Simulation summary

| crystal | symmetry | functional | electron effective mass [mₑ] |
|---|---|---|---|
| LuYS3 | No. 63 | r²SCAN | 0.56 |